First-principles data

crystal & space group & case & theory & remark & electron effective mass [electron masses] \\
\hline
Ca2Ti2SnO8 (calcium titanium tin oxide) & C2/m, No. 12 & - & DFT-LDA & doubtful & 2.11 \\
PbIn2SnO6 (lead indium tin oxide) & R-3, No. 148 & external pressure of 1.5 GPa & DFT (PBEsol) & - & 0.28 \\
ZnHgMg2Se3S & Cm, No. 8 & external pressure of 4.5 GPa & DFT (PBEsol) & - & 0.14 \\
CdZn3O4 & R-3m & - & PBEsol+D3 & - & 0.15 \\